Calculated properties

Compound; Symmetry; System; Theory; Remark; Result
bare RuAl(110); -; "C atom (bonded to 2 H and 2 C; C-C 1.48 to 1.52 Å) of intact adsorbed Ru(EtCp)2, coverage 1.00 per nm²"; RPBE ΔSCF on r2SCAN+rVV10 geometries; "not checked against measurements; partly dissociated, with a bond stretched by over 18%; at best metastable, as a reacted form is lower"; core-level C 1s binding-energy shift (relative to C bonded to 2 H and 2 C in gaseous Ru(EtCp)2, after adding the adsorbate-free surface's work function) -0.67 eV
monoclinic HfO₂(-111) hydroxylated to 2.3 bridged and 2.3 terminal OH groups/nm²; -; "C atom (bonded to H and 2 N; C-N 1.33 to 1.34 Å) of intact adsorbed 1,2,4-triazole, coverage 0.76 per nm²"; PBEsol ΔSCF on r2SCAN+rVV10 geometries; not checked against measurements; core-level C 1s binding-energy shift (relative to C bonded to H and 2 N in gaseous triazole, 1.32 and 1.36 Å from its heavy neighbours) -0.58 eV
W(110) (clean surface); -; C atom (bonded to 3 H and C) of intact adsorbed EtOH, coverage 0.88 per nm²; PBEsol ΔSCF on r2SCAN+rVV10 geometries; not checked against measurements; core-level C 1s binding-energy shift (relative to C bonded to 3 H and C in gaseous EtOH, after adding the adsorbate-free surface's work function) -0.68 eV
a-SiO₂ with CH₃ bonded to surface Si at 4.1 groups/nm²; -; "C atom (in C7H6O; bonded to 3 C) of reacted benzaldehyde (turned into C8H9O (with CH3 from the slab, on Si)), coverage 0.69 per nm²"; PBEsol ΔSCF on r2SCAN+rVV10 geometries; "not checked against measurements; one small patch, and a learned potential made the glass; other products may be lower"; core-level C 1s binding-energy shift (relative to C bonded to 3 C in gaseous benzaldehyde) -1.61 eV
half-monolayer (2×1) phase of O in triply coordinated sites on Mo(110); -; "C atom (in C3H9Si; bonded to 3 H and Si; one of 3 alike) of reacted SiMe3(OEt) (split into C3H9Si (on O) and C2H5O (on Mo)), coverage 0.89 per nm²"; PBEsol ΔSCF on r2SCAN+rVV10 geometries; "not checked against measurements; other products may be lower"; core-level C 1s binding-energy shift (relative to C bonded to 3 H and Si in gaseous SiMe3(OEt), after adding the adsorbate-free surface's work function) -0.54 eV
(OH + H)/Si(100)-(2×1) (one pair per dimer, all OH on one side of the row); -; "C atom (in CHF2; bonded to H and 2 F, and to O of the surface) of reacted CF2 (turned into CHF2 (with H from the slab, on O)), coverage 0.85 per nm²"; r2SCAN ΔSCF on r2SCAN+rVV10 geometries; "not checked against measurements; other products may be lower; less sure, as electrons probably drifted into a level that the hole pulls down"; "C 1s BE shift from C with 2 bonded F neighbors in CF₂ vapor -2.81 eV; final-state relaxation contribution to the C 1s chemical shift from carbon bonded to 2 fluorine atoms in the free CF₂ molecule -2.79 eV"
clean amorphous InGaZnO₄; -; "C atom (bonded to 3 H and C; C-C 1.51 Å) of intact adsorbed AlMe2(OiPr), coverage 0.86 per nm²"; r2SCAN ΔSCF on r2SCAN+rVV10 geometries; "not checked against measurements; one small patch, and a learned potential made the glass"; "C 1s core-level shift with respect to C bound to 3 H and one C in gas-phase dimethylaluminum isopropoxide (DMAI) 0.16 eV; initial-state part of the C 1s shift (relative to C bonded to 3 H and C in gaseous AlMe2(OiPr)) 1.42 eV; final-state (screening) part of the C 1s shift (relative to C bonded to 3 H and C in gaseous AlMe2(OiPr)) -1.26 eV"
Ru(0001), with a quarter layer of O in hcp hollows (2×2); -; "C atom (bonded to 3 H and N; one of 8 alike) of intact adsorbed Ti(NMe2)4, coverage 0.99 per nm²"; PBEsol ΔSCF on r2SCAN+rVV10 geometries; not checked against measurements; ΔBE(C 1s) relative to C bound to 3 H and N in TDMAT vapor, with the surface's pre-adsorption work function φ added -0.42 eV
hydroxylated alpha-phase Al₂O₃ (0001) with 15.3 × 10¹⁴ bridging OH groups per cm²; -; "C atom (in C6H6N; bonded to H and 2 C; one of 5 alike) of the adsorbed product of the step OH* + aniline → NHPh* + H2O, coverage 0.73 per nm²"; HSE06 ΔSCF on r2SCAN+rVV10 geometries; "not checked against measurements; the product may have lower forms"; core-level C 1s binding-energy shift (relative to C bonded to H and 2 C in gaseous aniline, 1.39 and 1.40 Å from its heavy neighbours) -1.49 eV
C; Fd-3m; Se on C's site, charge 0, atom: C with 4 C at 1.53 to 1.55 Å, 2.7 Å from the defect; PBEsol ΔSCF on r2SCAN geometries; such values missed their lab check; C 1s core-level shift relative to the perfect crystal 0.29 eV
β-Si3N4; P63/m; C on Si's site next to P on Si's site, charge -1, atom: C with 3 N at 1.51 to 1.53 Å and 1 Si at 1.95 Å, part of the defect; HSE06 ΔSCF on r2SCAN geometries; such values missed their lab check; C 1s core-level binding energy shift relative to substitutional C on the Si site in charge state 0 -4.20 eV
uncovered (111) face of CoSi₂ with a terminal silicon–cobalt–silicon trilayer; -; "C atom (bonded to H and 2 C, and to Si of the surface; one of 2 alike) of intact adsorbed CpH, coverage 0.91 per nm²"; RPBE ΔSCF on r2SCAN+rVV10 geometries; not checked against measurements; core-level C 1s binding-energy shift (relative to C bonded to H and 2 C in gaseous CpH, 1.35 and 1.49 Å from its heavy neighbours, after adding the adsorbate-free surface's work function) -1.09 eV
clean GaN(10-10) surface; -; C atom (bonded to 3 H and C) of intact adsorbed EtOH, coverage 1.01 per nm²; HSE06 ΔSCF on r2SCAN+rVV10 geometries; "not checked against measurements; at best metastable, as a reacted form is lower"; core-level C 1s binding-energy shift (relative to C bonded to 3 H and C in gaseous EtOH) -0.69 eV
monoclinic zirconium(IV) oxide; -; C–vacancy complex (C_O–V_O), charge -2, on the O site with 4 Zr at 2.15 to 2.27 Å, atom: C with 4 Zr at 2.11 to 2.18 Å and 2 O at 2.64 to 2.73 Å, part of the defect; PBEsol ΔSCF on r2SCAN geometries; "such values missed their lab check; less sure, as charge may have moved towards the hole"; ΔEB(C 1s) relative to C_i (q = +4) -11.00 eV
bare Ir(111); -; "C atom (bonded to 3 H and N; one of 6 alike) of intact adsorbed HfCp(NMe2)3, coverage 0.98 per nm²"; r2SCAN ΔSCF on r2SCAN+rVV10 geometries; not checked against measurements; "C 1s binding energy shift with respect to C bound to 3 H and one N in gaseous CpHf(NMe2)3 after addition of the adsorbate-free surface's work function 0.12 eV; initial-state part of the C 1s shift (relative to C bonded to 3 H and N in gaseous HfCp(NMe2)3, after adding the adsorbate-free surface's work function) 2.51 eV; final-state (screening) part of the C 1s shift (relative to C bonded to 3 H and N in gaseous HfCp(NMe2)3, after adding the adsorbate-free surface's work function) -2.39 eV"
(2×1)-reconstructed Si₀.₅Ge₀.₅(100) with each dimer atom capped by a single H; -; "C atom (in C5H3F6O2; bonded to 3 F and C; one of 2 alike) of reacted hexafluoroacetylacetone (enol) (turned into C5H3F6O2 (with H from the slab, on Si)), coverage 0.82 per nm²"; r2SCAN ΔSCF on r2SCAN+rVV10 geometries; "not checked against measurements; one random arrangement of the alloy; other products may be lower"; "C 1s core-electron binding energy shift (ΔCEBE) relative to isolated Hhfac (C attached to 3 F and C, bonds to non-H atoms of 1.34, 1.34, 1.34 and 1.52 Å) -2.09 eV; initial-state part of the C 1s shift (relative to C bonded to 3 F and C in gaseous Hhfac, 1.34, 1.34, 1.34 and 1.52 Å from its heavy neighbours) -1.03 eV; final-state (screening) part of the C 1s shift (relative to C bonded to 3 F and C in gaseous Hhfac, 1.34, 1.34, 1.34 and 1.52 Å from its heavy neighbours) -1.06 eV"
clean TiN(100) surface; -; "C atom (bonded to 3 H and Ga; one of 2 alike) of intact adsorbed GaMe3, coverage 0.86 per nm²"; RPBE ΔSCF on r2SCAN+rVV10 geometries; "not checked against measurements; the hole is probably overscreened in this small cell"; ΔEB(C 1s) relative to gas-phase TMGa (C bound to 3 H and Ga), with Φ of the adsorbate-free surface added to the adsorbate's EB -2.33 eV